Simulation summary

GaN(0001) with 0.75 ML Cl (relative to top-layer Ga), ligand transfer Cl* + Hhfac → hfac* + HCl, which hands hfac to a top Ga atom (originally bonded to 3 N and 2 Cl), surface area of 1.05 nm² per cell; HSE06-D3(BJ)//r²SCAN+rVV10 (remark: not checked against measurements; includes a rearrangement after desorption; other bonds change too; the polar slab has an unscreened field); desorption energy of the product molecule 0.02 eV
Mn diffusion along the coincidence interface of Cu(111) with two sheets of 2H-MoS2, 19:12 surface unit cells, twist angle 6.6°, in-plane strain in MoS₂ of -0.2% and -0.2%; r²SCAN+rVV10 (remark: the same calculation in r2SCAN missed its lab check; an idealized interface); energy penalty for substitutional occupancy by Mn relative to its most stable state there 0.00 eV; excess energy of the Mn_Cu–V_Cu defect complex over the most favorable Mn state there 0.40 eV; energy difference between the Mn interstitial or interstitialcy and the most stable state of Mn there 1.58 eV
regular Zn atom (as a self-trapping site) near the interface of amorphous HfO2 on amorphous InGaZn4O7, 4.4 Å into the amorphous InGaZn4O7 from interface 2, at a site bonded to 4 O, Fermi level at the VBM of amorphous InGaZn4O7; HISS (remark: one site in one model; not checked against measurements); E_f(0) vs. as-built neutral site 0.01 eV
second transition state in the aqueous cleavage of the Si-O bond of Si(OH)3-OAl(OH)2(H2O) (a cluster model of a silicate of Al) by H3PO4, 3 further explicit waters, etchant at 1 mol/L, associative path; at this point: Si-O breaks; ωB97M-V/SMD//B3LYP-D4; Wiberg bond index of the Si–O bond to the leaving group 0.21; IAO-derived charge of the silicon center 1.91 e; q_IAO(leaving O) -0.91 e
NbC in Fm3̄m, no. 225, one excess Na atom, having replaced one C by kick-out, that C pushed off its site; DFT-r2SCAN; Na Bader charge 0.64 e; local magnetic moment on Na 0 Bohr magnetons; relaxation volume 17.7 Å3; nearest Na–C separation 2.26 Å; nearest Na–Nb separation 2.41 Å
Bi₃SbTe₆ in R3̄m, no. 166, N at an interstitial site (Nᵢ), ordered alloy; r²SCAN+rVV10; nearest-neighbour N–Te distance, charge state -1 2.07 Å
4H-SiC in P6₃mc, no. 186, substitutional Os on the Si site (Os_Si), 4H polytype, charge +2, spin 1, on the quasi-cubic site of Si, about C3v symmetry, nucleus: C with 4 Si at 1.88 to 1.92 Å, 3.1 Å from the atom with the most spin; DFT-HSE06; isotropic HFCC for ¹³C -1.76 MHz; ¹³C anisotropic hyperfine parameter b (A∥ = a + 2b) 0.44 MHz; spin density integrated over the atom's Voronoi cell -0.004 electrons; atomic s spin population ρ_s (PAW sphere) -0.001 electrons; net p-electron spin within the atom's projector augmented-wave sphere -0.003 electrons
TS4 for the aqueous cleavage of the Si-N bond in the SiF₃-NHCH₃ cluster model of SiCN by F⁻, 3 further explicit waters, etchant at 1 mol/L, associative path; at this point: Si-N breaks; ωB97M-V/SMD//B3LYP-D4; Wiberg bond index of the Si–N bond to the leaving group 0.05; IAO-derived charge of the silicon center 2.04 e; q_IAO(leaving N) -0.69 e
amorphous Ga-Zn-O with Ga:Zn = 1:5, O atom (neighbours Zn at 1.96 Å (which has 4 O), Zn at 1.96 Å (4 O), Zn at 2.01 Å (4 O), Zn at 2.02 Å (4 O)), pristine structure from quench run 7, 1 eV line broadening, absolute energy scale set by the measured peak of ZnO; r²SCAN with a full core hole (remark: such values missed their lab check; a learned potential made the glass); photon energy at which the O K-edge absorption cross section first reaches 0.25 Mb 531.71 eV; O K-edge XAS centroid (528–548 eV) 538.92 eV; photon energy of the 1st of 3 absorption maxima at the oxygen K edge 534.3 eV; O K-edge absorption peak energy (2nd of 3 peaks) 537.5 eV; hν at O K-edge XAS peak 3 of 3 545.2 eV
amorphous In-Zn oxide (In:Zn = 1:3), O atom (bonded to 4 Zn; 2.54 Å from the defect) at an O vacancy with one H 3.7 Å away (charge -1; as H on metal; the missing O was bonded to 4 Zn; the metals nearest to the vacant site are Zn at 1.3 Å, Zn at 1.7 Å, Zn at 1.7 Å, Zn at 2.8 Å and In at 3.3 Å); LAK on r²SCAN geometries (remark: such values missed their lab check; a learned potential made the glass; it may ionize in a larger cell; metals trap two of the electrons, and in HSE06 such forms are almost never as stable as charge +1; includes a lasting rearrangement of the glass); ¹⁷O NMR quadrupolar coupling parameter C_Q -1.57 MHz
pristine MgO(100), ordered monolayer of the sulfonic acid C18H38O3S (R-SO3H → RSO3* + H*, R = octadecyl, H* on a surface anion), grafting density 4.55 molecules/nm², 2 per simulation cell; optB88-vdW on rev-vdW-DF2 geometries (remark: this kind of calculation missed its lab check; such changes were mostly too negative); coating-induced vacuum level shift without band bending 1.30 eV
cyclo-CH₂CH₂CHCHCH₂CHCHCH adsorption structure on Pt(111); r²SCAN+rVV10//rev-vdW-DF2 (remark: the same calculation in rev-vdW-DF2 missed its lab check); formation energy relative to CH₄(g) and H₂(g) 6.60 eV
HfO2 in Pca21, Si on Hf's site next to Ti on Hf's site, charge -3, spin 3/2, about C1 symmetry, nucleus: O with 3 Hf at 2.08 to 2.14 Å, 5.76 Å from the atom with the most spin; DFT-HSE06 (remark: a state with opposed spins is lower; the ground state is unsure; the electron may be partly the host's own); ¹⁷O isotropic hyperfine coupling constant -14.8 MHz; ¹⁷O dipolar hyperfine coupling T (A∥ = a_iso + 2T) -1.43 MHz; e²qQ/h for ¹⁷O -1.41 MHz; asymmetry of the EFG tensor 0.82; spin density integrated over the atom's Voronoi cell 0.049 electrons; atomic s spin population ρ_s (PAW sphere) 0.005 electrons
gaseous S(NEtMe)2, name: bis(ethylmethylamido)sulfur; ωB97M-V//ωB97X-D3(BJ) (remark: the ion is at best metastable); contribution of sulfur 3p atomic orbitals to the molecular orbital holding the excess electron in the dissociated anion 67 %; contribution of nitrogen 2p atomic orbitals to the molecular orbital holding the excess electron in the dissociated anion 22 %; root-mean-square radius of the orbital occupied by the excess electron in the dissociated anion 1.8 Å
Si–O bond-breaking reaction of water with Si(OSiH₃)₃-OH (a cluster mimicking SiO₂) promoted by aqueous ethane-1,2-diamine, plus 3 explicit H2O, etchant conc. 1 M, proceeding associatively; ωB97M-V/C-PCM//B3LYP-D4 (remark: this method missed its lab check; the change with temperature is unreliable); common logarithm of the transition-state theory (TST) rate per bond per second in 1 molar etchant at 80 °C 4.5
Ti(0001) with subsurface interstitial F, F: 1.9 at./nm², strongest-binding site ≤ 2.15 Å deep; rev-vdW-DF2 (remark: magnetic, but relaxed without spin); maximum host-atom displacement Δr_max 0.24 Å; host-lattice strain energy 0.47 eV
TS of the silylation SiH₃N(CH₃)₂(g) + Si₂Cl₆(g) → CH₃N(CH₃)SiH₂SiCl₃(g) + SiHCl₃(g), singlet reaction channel; ωB97X-D3(BJ); absolute frequency of the imaginary mode 213 cm⁻¹; Si-Si bond length, additional bond between the reaction partners 2.76 Å; Mayer bond order of the additional Si–Si bond between the two reactants 0.32; net Hirshfeld charge on the first reactant moiety 0.22 e
IrF6 adsorbed on Al/Ir-terminated IrAl(110) precovered with 6.8 CH3 per nm², 1.02 nm² cell; rev-vdW-DF2 (remark: an adsorbed state may be short-lived); nearest-neighbor distance from adsorbate Ir to surface Ir 2.97 Å; shortest adsorbate-to-substrate F–Al bond distance 1.79 Å; length of the longest Ir-F bond within the adsorbed species 2.33 Å
Ta₂AlC in P6₃/mmc, no. 194, Na at an interstitial site (Naᵢ); DFT-r2SCAN (remark: not checked against measurements; it pushes an atom of Al off its site); solution energy of Na relative to bulk Na 4.77 eV
hydroxyl-terminated α-Al₂O₃(0001) (15.3 μ-OH/nm²), band of the rock of CH3 bonded to Si (the highest in wavenumber of 3 such; one mode per cell) at the reacting site after the step O-H* + O-SiMe2(NMe2)* → (O)2SiMe2* + HNMe2 (earlier: SiMe2(NMe2)2 binds at O-H and loses NMe2 as HNMe2), in-plane cell area of 1.4 nm²; r²SCAN+rVV10 (remark: the product may have lower forms); contribution of the assigned motion to the band 65 %
a-InGaZnO (In:Ga:Zn = 2:1:3), O atom (bonded to 1 In and 3 Zn; to 2 In and 2 Zn without the defect; 3.73 Å from the defect) at an O vacancy holding one H (charge -1; as H on metal; the missing O was bonded to 3 In and 1 Zn; nearest metals In at 2.0 Å, In at 2.1 Å, Zn at 2.4 Å, Zn at 3.2 Å and Zn at 3.2 Å); DFT-r2SCAN (remark: not checked against measurements; a learned potential made the glass; it may ionize in a larger cell; metals trap two of the electrons, and in HSE06 such forms are almost never as stable as charge +1; includes a lasting rearrangement of the glass; without the cell's charged background, about 0.2 eV higher per unit of positive charge; with the core hole its sign may differ); initial-state oxygen 1s core-electron binding energy minus its mean value in the film without defects -0.35 eV; initial-state ΔBE(O 1s) vs. the same atom without the defect 0.07 eV
bare (0001) β-Si₃N₄, surface Si atom (bonded to 3 N, and to O of the adsorbate; 0.3 Å below the adsorbate-free surface's top heavy atom; one of 3 alike) beside intact adsorbed W(CO)6, coverage = 0.67/nm2; HSE06 ΔSCF on r²SCAN+rVV10 geometries (remark: its lab check passed, but had no case like this; the surface is metastable, as it has a lower form); BE(Si 2p3/2) relative to E_vac of the surface prior to adsorption (single-line experimental calibration) 107.48 eV; Si 2p3/2 CLS relative to the substrate component 0.67 eV
gas-phase reaction Pt(NH₂)₂F₄ + NH₃ → Pt(NH₂)₃F₃ + HF; ωB97X-D3(BJ) (remark: spin-contaminated; a species has a lower, rearranged form); ΔS_r(T = 298 K, P = 1 bar) -11.3 J/(mol K); vibrational zero-point term in Δ_rH -0.4 kJ mol⁻¹
amorphous In-Zn-O with In:Zn = 1:2, O atom (neighbours Zn at 1.97 Å (which has 4 O), Zn at 2.07 Å (5 O), In at 2.08 Å (5 O), In at 2.29 Å (5 O); 2.93 Å from the defect) at an O vacancy (charge 0; the missing O was bonded to 1 In and 3 Zn; nearest metals Zn at 1.7 Å, Zn at 1.8 Å, In at 2.2 Å, Zn at 2.7 Å and In at 3.0 Å), broadening width 1 eV, energies corrected to reproduce the experimental peak in ZnO; r²SCAN with a full core hole (remark: not checked against measurements; a learned potential made the glass; it may ionize in a larger cell; includes a lasting rearrangement of the glass); absolute height of the 1st of 2 peaks in the oxygen K-edge absorption spectrum 0.60 Mb; O K-edge absorption cross section at the 2nd of 2 peaks 0.89 Mb
a Si vacancy with added 2 H near the interface of Si4O5N2 on Si(001), 1.0 Å into the Si from interface 1; TASK (remark: one site in one model; one charge is only metastable; includes a wider rearrangement of the stack; the same calculation in HSE06 missed its lab check); +2/0 CTL with respect to the VBM of Si -0.65 eV; +1/0 CTL with respect to the VBM of Si -1.00 eV; 0/-1 CTL with respect to the VBM of Si 1.82 eV; 0/-2 CTL with respect to the VBM of Si 1.63 eV
amorphous In-Ga-Zn oxide (In:Ga:Zn = 1:1:4), In atom (bonded to 6 O at 2.10 to 2.46 Å), defect-free, quenched sample 5; HSE06 on r²SCAN geometries (remark: such values missed their lab check, which had only other elements; a learned potential made the glass); C_Q (e²qQ/h) of ¹¹⁵In 215 MHz
adsorbed RuCl₄ on Ru(0001) with preadsorbed H at 11.8 atoms/nm², in-plane cell area 1.02 nm²; RPBE//rev-vdW-DF2 (remark: the same calculation in rev-vdW-DF2 missed its lab check on clean surfaces; it may split as it lands); ΔΔE_ads vs. clean surface (positive = weaker binding) 2.27 eV
amorphous InGaZnO₄ with 6.9 OH groups/nm², N atom (bonded to H, C and Si) of intact adsorbed SiH2(NHtBu)2, coverage = 0.43/nm2; PBEsol ΔSCF on r²SCAN+rVV10 geometries (remark: its lab check passed, but had no case like this; one small patch, and a learned potential made the glass; the surface is metastable, as it has a lower form; a bond of the surface opens); BE(N 1s) relative to E_vac of the surface prior to adsorption (single-line experimental calibration) 402.57 eV
the second transition state in the aqueous cleavage of the Si-O bond of Si(OSiH3)(OH)F-OSiH3 (a cluster model of SiO2) by HF with H3PO4, 3 further explicit waters, etchant at 1 mol/L, its parts already together, associative path; at this point: H transfer; B3LYP-D4/C-PCM; Si–O distance to the leaving group 1.810 Å; imaginary-mode frequency ν_i (magnitude) 520 cm⁻¹
amorphous In-Ga-Zn oxide (In:Ga:Zn = 5:1:6), Zn atom (bonded to 4 O; 2.80 Å from the defect) at interstitial H (charge -1; as a hydroxyl; nearest metals Zn at 2.6 Å, In at 2.7 Å, Ga at 2.8 Å, Zn at 2.8 Å and In at 2.8 Å); LAK on r²SCAN geometries (remark: such values missed their lab check; a learned potential made the glass; it may ionize in a larger cell; metals trap two of the electrons, and in HSE06 such forms are almost never as stable as charge +1); C_Q (e²qQ/h) of ⁶⁷Zn 45.7 MHz
Ga₂O₃ (amorphous), Ga atom (with a share of the trapped electrons; neighbours O at 1.85, 1.93 and 1.99 Å; nearest metal Ga at 2.47 Å; 1.46 Å from the defect) at an O vacancy with one H 2.4 Å away (charge -1; as H on metal; the missing O was bonded to 4 Ga; the metals nearest to the vacant site are Ga at 1.2 Å, Ga at 1.5 Å, Ga at 3.2 Å, Ga at 3.4 Å and Ga at 3.4 Å); DFT-r2SCAN (remark: a learned potential made the glass; metals trap two of the electrons); n_s(defect) − n_s(no defect) within the same atom's sphere 0.08
bare (100)-oriented copper surface, ordered monolayer of the phosphonic acid C12H24F3O3P (R-PO(OH)2 → RPO3H* + ½ H2, R = 12,12,12-trifluorododecyl), grafting density 3.16 molecules/nm², 1 per simulation cell; r²SCAN+rVV10 on rev-vdW-DF2 geometries (remark: not checked against measurements); monolayer formation energy per molecule from the uncoated substrate and the vapor (negative values favorable) -2.84 eV; bare-surface work function Φ_0 4.66 eV